Calculated properties

The reaction SiF4(g) → SiF3* + F* (dissociative adsorption) at two bonded surface atoms (bare Si and bare Si) on otherwise H-terminated Si(110) (periodic cell with a 1.25 nm² cross section) was studied in transition-state theory on HSE06-D3(BJ)//r²SCAN+rVV10 with a ωB97M-V cluster correction (remark: r2SCAN+rVV10 missed its lab check on barriers), where its log10 of the rate of crossing the barrier in s⁻¹ (from the gas at 1 Torr, per free site, 400 °C) equals -0.1, its log10 of the rate of crossing the barrier in s⁻¹ (from the gas at 1 Torr, per free site, 600 °C) equals 0.5, its log10 of the rate of crossing the barrier in s⁻¹ (from the gas at 1 Torr, per free site, 800 °C) equals 0.8, its log10 of the rate of crossing the barrier in s⁻¹ (from the gas at 1 Torr, per free site, 1000 °C) equals 1.1, its log10 of the rate constant of crossing the barrier in s⁻¹ (from the adsorbed state, 400 °C) equals 8.0 and its log10 of the rate constant of crossing the barrier in s⁻¹ (from the adsorbed state, 600 °C) equals 8.8.
The etch step (*O)2Si(OH)2 + HF(g) → (*O)2SiF(OH) + H2O(g) (HF replacing OH, with a neighbouring group of the surface as the proton's relay) on hydroxylated α-quartz SiO2(0001) with 9.7 geminal silanols per nm² (lateral cell area of 1.44 nm²) was studied in transition-state theory on ωB97M-V//r²SCAN+rVV10 with a CCSD(T) cluster correction (remark: r2SCAN+rVV10 missed its lab check on barriers; a lower path may exist), where its log10 of the rate of crossing the barrier in s⁻¹ (from the gas at 1 Torr, per free site, 25 °C) equals -14.8, its log10 of the rate of crossing the barrier in s⁻¹ (from the gas at 1 Torr, per free site, 250 °C) equals -7.6, its log10 of the rate of crossing the barrier in s⁻¹ (from the gas at 1 Torr, per free site, 600 °C) equals -3.8, its log10 of the rate constant of crossing the barrier in s⁻¹ (from the adsorbed state, 25 °C) equals -11.5, its log10 of the rate constant of crossing the barrier in s⁻¹ (from the adsorbed state, 250 °C) equals -1.4 and its log10 of the rate constant of crossing the barrier in s⁻¹ (from the adsorbed state, 600 °C) equals 3.9.